Simulation summary

When orthorhombic Be₂HgS₃ in Fdd2 is calculated with r2SCAN+rVV10, the electrons' distance to the next band at their edge is 0.42 eV, the holes' least distance to the next band, among the states near their edge is 0.00 eV, the hole mass in the lightest direction is 0.49 mₑ, the hole mass in the heaviest direction is 7.35 mₑ, the distance from the holes' edge to the other spin's is 0.00 eV and the holes' distance to the next band at their edge is 0.02 eV.
When dolomite-type MgSnB₂O₆ is calculated with r²SCAN, the electrons' distance to the next band at their edge is 2.78 eV, the holes' least distance to the next band, among the states near their edge is 0.00 eV, the hole mass in the lightest direction is 2.52 mₑ, the hole mass in the heaviest direction is 11.9 mₑ, the distance from the holes' edge to the other spin's is 0.00 eV and the holes' distance to the next band at their edge is 0.19 eV.